First-principles data

1. CH<sub>3</sub>CH<sub>2</sub>CH<sub>3</sub> adsorbate on the N/Ti-terminated TiN(100) facet: detailed balance with unit sticking on r2SCAN+rVV10//rev-vdW-DF2 (remark: the same calculation in rev-vdW-DF2 missed its lab check on binding energies) log10 of the desorption rate constant in s⁻¹ (200 °C) 11.3, log10 of the desorption rate constant in s⁻¹ (300 °C) 11.9, log10 of the desorption rate constant in s⁻¹ (400 °C) 12.3
2. reaction Ru(cod)(CO)3* + O* → Ru(cyclo[CCH2CH2CHCHCH2CH2CH])(CO)3* + OH* on Ru(0001), cod: 1,5-cyclooctadiene: RPBE//rev-vdW-DF2 (remark: a ligand is bound by another atom than usual; only an estimate, as no saddle converged) activation barrier from the separately adsorbed reactants 2.11 eV
3. octafluorocyclobutane adsorbed on bare β-Ga2O3(010), molecular adsorbate, areal density 0.73 nm⁻²: rev-vdW-DF2//r2SCAN+rVV10 (remark: not checked against measurements; the surface is metastable, as it has a lower form) adsorption energy (negative if bound) -0.40 eV
4. amorphous SiO<sub>2</sub> with a methylated surface, used as a model of SiOCH, having 2.8 Si-CH<sub>3</sub> and 1.4 OH per square nanometer, reaction C3H9Si* + H2 → C3H10Si + H* at a full inhibitor layer of (dimethylamino)trimethylsilane (bound by SiMe3(NMe2) + H* → SiC3H9* + C2H7N; 0.7 per nm²), 1.45 nm² supercell, gas pressure 10 Pa: transition-state theory on HSE06-D3(BJ)//r2SCAN+rVV10 (remark: r2SCAN+rVV10 missed its lab check on layers' densities and losses; one patch of a glass that a learned potential made; the slab may have a lower form) Arrhenius activation energy of the reaction from the adsorbed state (250 °C) 2.59 eV, log10 of the rate constant of the reaction from the adsorbed state in s⁻¹ (250 °C) -16.1, log10 of the reverse rate constant in s⁻¹ (250 °C) -4.0, Arrhenius activation energy of desorption of the gaseous product (250 °C) 0.46 eV, log10 of the rate constant of desorption of the gaseous product in s⁻¹ (250 °C) 11.3, log10 of the reaction probability per collision (250 °C) -27.8
5. pristine W(110), reaction HfCp2Me2 → Hf(C5H5)2Me* + Me* (HfCp2Me2 = bis(cyclopentadienyl)dimethylhafnium) at a full inhibitor layer of butanal (bound by butanal → C4H7O* + ½ H2; 4.0 per nm²), less one molecule per cell,, 1.48 nm² supercell, gas pressure 10 Pa: transition-state theory on rev-vdW-DF2//r2SCAN+rVV10 (remark: not checked against measurements; a higher saddle may lie on the way; from a constrained structure, not a true saddle; other bonds change too; the inhibitors move aside, over an unknown barrier; the top may be a constrained point on the way into the layer; with estimated vibrations) log10 of the net rate per site in s⁻¹, ignoring competing reactions (150 °C) 0.3, log10 of the net rate per site in s⁻¹, ignoring competing reactions (250 °C) -0.2, log10 of the net rate per site in s⁻¹, ignoring competing reactions (350 °C) -2.1
6. [1-10] asymmetric tilt boundary Σ3(55-4)/(-1-18) in BCC Ta: DFT-r2SCAN shortest Ta-Ta distance 2.58 Å
7. amorphous In-Ga-Zn oxide (In:Ga:Zn = 1:3:6), Zn atom (bonded to 5 O at 1.96 to 2.35 Å), defect-free, quenched sample 2: HSE06 on r2SCAN geometries (remark: such values missed their lab check; a learned potential made the glass; the sign means little, as η is near 1) quadrupole coupling C_Q of ⁶⁷Zn -17.4 MHz
8. Zn2SnO4 (P4122), interstitial Na, with the pure elements as reservoirs: DFT-HSE06 (remark: a lower state may be missing; not checked against measurements) formation energy with Fermi level in mid gap -0.63 eV, most stable charge with Fermi level in mid gap 1 e, formation energy with Fermi level at valence band top (charge +1) -2.29 eV
9. aqueous Cl⁻ association ([MnCl<sub>2</sub>(H<sub>2</sub>O)<sub>4</sub>] + Cl⁻ = [MnCl<sub>3</sub>(H<sub>2</sub>O)<sub>2</sub>]⁻ + 2 H<sub>2</sub>O): LC-ωPBE-D3(BJ)/SMD//B3LYP-D4 with no outer waters (remark: the same calculation in ωB97M-V/SMD missed its lab check; the method's mean absolute error on like measurements is 8.8 log units) log10 of the binding constant at 25 °C 7.9
10. a-HfO<sub>2</sub> with a surface OH coverage of 6.7 per nm², tetrakis(dimethylamido)hafnium adsorbed on a full inhibitor layer of trimethoxy(propyl)silane (bound by Si(nPr)(OMe)3 + H* → SiC5H13O2* + CH4O; 2.5 per nm²), less one molecule per cell,, 1.19 nm² periodic slab model: transition-state theory on optB88-vdW//r2SCAN+rVV10 (remark: not checked against measurements; one patch of a glass that a learned potential made; with estimated vibrations) Arrhenius activation energy of molecular desorption (250 °C) 1.08 eV, log10 of the rate constant of molecular desorption in s⁻¹ (150 °C) 6.2, log10 of the rate constant of molecular desorption in s⁻¹ (250 °C) 8.7, log10 of the rate constant of molecular desorption in s⁻¹ (350 °C) 10.3
11. non-crystalline InGaZnO<sub>4</sub> formed by cooling at 270 kelvin per picosecond, O atom (bonded to 1 Ga and 3 Zn at 1.90 to 2.06 Å), quenched sample no. 3, free of defects: DFT-r2SCAN (remark: such values missed their lab check; a learned potential made the glass) quadrupole coupling C_Q of ¹⁷O 2.32 MHz, field-gradient asymmetry η 0.61
12. Ni(iPr-dad) adsorbed on Si-terminated NiSi2(111), iPr-dad: 1,4-diisopropyl-1,4-diazabutadiene: rev-vdW-DF2 shortest bond from adsorbate Ni to surface Si 2.23 Å, shortest bond from adsorbate Ni to surface Ni 2.58 Å, shortest bond from adsorbate N to surface Si 1.86 Å, longest C-C bond length within the adsorbate 1.53 Å, longest Ni-N bond length within the adsorbate 2.09 Å, longest C-N bond length within the adsorbate 1.50 Å
13. polar orthorhombic (Pca21) Hf<sub>0.5</sub>Zr<sub>0.5</sub>O<sub>2</sub> with Al on 6.25% of the cation sites and compensating vacancies on 1.56% of the O sites, (111) film, equibiaxial strain -1%, one SQS realization, cell contents Hf<sub>15</sub>Zr<sub>15</sub>Al<sub>2</sub>O<sub>63</sub>: DFT (LDA) (remark: not checked against measurements) mean static permittivity (at fixed strain) 25.4, static permittivity normal to the film (at fixed strain) 26.9, mean optical permittivity 5.22, static permittivity along the long axis a (at fixed strain) 19.7, static permittivity along b (at fixed strain) 24.9, static permittivity along the polar axis c (at fixed strain) 31.5
14. [Co(NH<sub>3</sub>)<sub>4</sub>(H<sub>2</sub>O)<sub>2</sub>]2+ in water, quartet state, octahedral geometry: ωB97M-V/SMD//B3LYP-D4 with no outer waters Wiberg bond order from Co to ammonia 0.20, lowest Wiberg bond order from Co to water 0.12, highest Wiberg bond order from Co to water 0.13
15. SiH4 adsorbed on GaN(0001), with NH2 on three in four of the top Ga atoms and NH3 on the rest, coverage 0.95 per nm², intact: RPA@PBEsol//r2SCAN+rVV10 (remark: not checked against measurements; the slab has an unscreened polarization field) adsorption energy (negative if bound) -0.14 eV
16. clean (-111) surface of monoclinic ZrO<sub>2</sub>, ordered monolayer of the phosphonic acid C18H39O3P (R-PO(OH)2 → RPO3H* + H*, R = octadecyl, H* on a surface anion), molecules packed at 2.25 per nm², 1 to a cell: rev-vdW-DF2 (remark: this kind of calculation missed its lab check; protons moved, so the layer isn't quite the equation's product) monolayer thickness (from the uncoated surface's top atom to the molecules', not counting H) 11.8 Å
17. the bcc Mo(110) / Si-terminated fluorite CoSi2(111) junction, listed from the bottom up, matched at 15:8 surface cells, strained by up to 2.4%, each crystal's close-packed rows turned from the last one's by 5°: LAK + Landauer transport (remark: the same calculation in r2SCAN missed its lab check on sharp joins of pure metals; an idealized interface; a layer is distorted or partly rebuilt) specific resistance 2.02 fΩ m², mean electron reflection probability (incident from the lower Mo) 72.3 %, mean electron reflection probability (incident from the upper CoSi2) 59.2 %, Landauer conductance per area 0.3251 ×10¹⁵ S/m²
18. the reaction B2* → 2 B* on Ru/Si-terminated CsCl-type RuSi(110): harmonic transition-state theory on rev-vdW-DF2 (remark: this method missed its lab check on barriers) log10 of the forward rate constant in s⁻¹ (200 °C) 6.6, log10 of the forward rate constant in s⁻¹ (300 °C) 7.7, log10 of the forward rate constant in s⁻¹ (400 °C) 8.5, log10 of the backward rate constant in s⁻¹ (300 °C, per site at unit coverages) 11.0
19. polar o-Hf<sub>0.5</sub>Zr<sub>0.5</sub>O<sub>2</sub> with 12.5% of the cations replaced by Sn, cell relaxed to zero stress, single Hf<sub>14</sub>Zr<sub>14</sub>Sn<sub>4</sub>O<sub>64</sub> SQS, all units switched together via the tetragonal structure: r2SCAN+rVV10 (remark: not checked against measurements; the tetragonal structure is no minimum here, so the path may pass by others) switching barrier 57.1 meV per formula unit, energy of the reversed state relative to the start, with the dopants left in place 1.1 meV per formula unit, spontaneous polarization (half the charge switched along c) 50.2 μC/cm²
20. Hf<sub>2</sub>Ga (I4/mcm), cell and coordinates from the r²SCAN meta-GGA: LAK + Boltzmann transport with a constant mean free path (remark: not checked against measurements) transverse orbital magnetoresistance Δρ/ρ (averaged over three axes, with field times mean free path at 100 T nm) 1.8 %, transverse orbital magnetoresistance Δρ/ρ (averaged over three axes, with field times mean free path at 1000 T nm) 36 %, longitudinal orbital magnetoresistance Δρ/ρ (averaged over three axes, with field times mean free path at 100 T nm) 0.85 %, longitudinal orbital magnetoresistance Δρ/ρ (averaged over three axes, with field times mean free path at 1000 T nm) 16 %
21. polar orthorhombic (Pca21) Hf<sub>0.5</sub>Zr<sub>0.5</sub>O<sub>2</sub> with Sc on 6.25% of the cation sites and compensating vacancies on 1.56% of the O sites, coherently strained (111) film, -3% biaxial, disorder represented by one Hf<sub>15</sub>Zr<sub>15</sub>Sc<sub>2</sub>O<sub>63</sub> quasirandom cell, single ferroelectric domain, 1-axis long, 3-axis parallel to the fluorite-referenced polarization: DFT-r2SCAN (remark: not checked against measurements) piezoelectric constant d33,f of a clamped film (along its normal) -3.81 pm/V
22. the first intermediate in the aqueous cleavage of the Si-Si bond of SiH(GeH3)(SiH3)-SiH3 (a cluster model of SiGe) by OH⁻, 3 further explicit waters, etchant at 1 mol/L, associative path; at this point: adduct: ωB97M-V/SMD//B3LYP-D4 Si-Si Wiberg bond order (bond to the leaving group) 0.98, intrinsic atomic orbital charge on the central Si 0.51 e, intrinsic atomic orbital charge on the leaving Si 0.35 e, Si-O Wiberg bond order (new bond) 0.51
23. wet-etch reaction in which HF<sub>2</sub>⁻(aq) splits the Si-Cl bond at a residual Cl site of SiO<sub>2</sub> represented by the cluster Si(OSiH<sub>3</sub>)<sub>3</sub>-Cl, explicit solvation by 3 further H2O, 1 mol dm⁻³ etchant, by an associative mechanism: ωB97M-V/SMD//B3LYP-D4 (remark: this method missed its lab check) gas-phase electronic part of the Gibbs energy barrier at 25 °C -103.3 kJ/mol, continuum solvation part of the Gibbs energy barrier at 25 °C 64.8 kJ/mol, zero-point part of the Gibbs energy barrier at 25 °C 13.5 kJ/mol, thermal enthalpy part of the Gibbs energy barrier at 25 °C -2.9 kJ/mol, entropic (-TΔS) part of the Gibbs energy barrier at 25 °C 67.2 kJ/mol
24. aqueous cleavage of the Si-N bond of Si(SiH3)(NH2)2-NHSiH3 (a cluster model of silicon-rich nitride) by F⁻, explicit solvation by 3 further H2O, 1 mol dm⁻³ etchant, by an associative mechanism: DLPNO-CCSD(T)/CBS//B3LYP-D4 plus ωB97M-V/SMD solvation (remark: this method missed its lab check; the change with temperature is unreliable; the vibrations don't confirm a saddle; ωB97M-V's Si-N barriers are far below those from measured etch rates) log10 of the Eyring rate per bond in s⁻¹ (80 °C, 1 mol/L of etchant) -1.3
25. nickel monosilicide (NiSi) (Pmmn), a < b setting: r2SCAN + Boltzmann transport (remark: this method missed its lab check) electron mean free path at 295 K, as ρλ over the phonon-limited resistivity (along a) 12.7 nm, electron mean free path at 295 K, as ρλ over the phonon-limited resistivity (along b) 14.6 nm, electron mean free path at 295 K, as ρλ over the phonon-limited resistivity (along c) 16.2 nm, current-weighted electron mean free path at 295 K (along a) 14.2 nm, current-weighted electron mean free path at 295 K (along b) 16.3 nm, current-weighted electron mean free path at 295 K (along c) 17.6 nm
26. zinc-blende GeSi, substitutional Se impurity at the Ge site (Se<sub>Ge</sub>), ordered cell, defect charge +2, defect density 1e20 cm⁻³, scattering by free carriers not included: r2SCAN + T-matrix and Boltzmann transport (remark: this method missed its lab check on dopants that give free carriers; the real, disordered material conducts heat much less well) mean phonon-defect scattering rate from the force-constant change alone (0.5 THz) 0.0041 ns⁻¹, mean phonon-defect scattering rate from the force-constant change alone (1 THz) 0.068 ns⁻¹, mean phonon-defect scattering rate from the force-constant change alone (1.5 THz) 0.36 ns⁻¹, mean phonon-defect scattering rate from the force-constant change alone (2 THz) 1.3 ns⁻¹, mean phonon-defect scattering rate from the force-constant change alone (3 THz) 14 ns⁻¹, mean phonon-defect scattering rate from the force-constant change alone (4 THz) 12 ns⁻¹
27. a shorted capacitor of wurtzite AlN (0001) between Mo(110) electrodes, 10 cation planes thick, bcc Mo strained to fit the film, abrupt single-domain model: TASK on r2SCAN+rVV10 geometries (remark: the same calculation in r2SCAN+rVV10 missed its lab check; includes any change in the interface's bonding) change in the electron barrier on polarization switching (pointing away from the electrode minus toward it) -0.69 eV
28. gaseous IrClBr3⁻, triplet, anion of: tribromochloroiridium: ωB97M-V//ωB97X-D3(BJ) (remark: the singlet is spin-contaminated, so the true gap is probably about twice this) electronic energy of the singlet relative to the triplet 0.29 eV
29. gaseous CFCl2Br, name: bromodichlorofluoromethane: ωB97M-V//ωB97X-D3(BJ) change in the cation's energy on relaxing from the neutral's geometry (the cation is in loosely held pieces) -0.59 eV
30. Cl(ads) on Ni(111): rev-vdW-DF2 (remark: this method missed its lab check on binding energies) harmonic free energy of adsorption at 10 Pa (200 °C) -2.64 eV, harmonic free energy of adsorption at 10 Pa (300 °C) -2.44 eV, harmonic free energy of adsorption at 10 Pa (400 °C) -2.23 eV
31. wurtzite AlN with La on 8.33% of the cation sites, (0001) film at 0% biaxial strain, one quasi-random Al44La4N48 cell: r2SCAN+rVV10 (remark: not checked against measurements) static permittivity perpendicular to c (at fixed strain) 9.44, static permittivity along c (at fixed strain) 11.33
32. gaseous GeH2Cl2, name: dichlorogermane: ωB97M-V//ωB97X-D3(BJ) Ge 4p share of the extra electron's orbital in the relaxed anion 40 %, Cl 3p share of the extra electron's orbital in the relaxed anion 33 %, Ge 4s share of the extra electron's orbital in the relaxed anion 19 %, H 1s share of the extra electron's orbital in the relaxed anion 5 %, root-mean-square radius of the extra electron's orbital in the relaxed anion 2.1 Å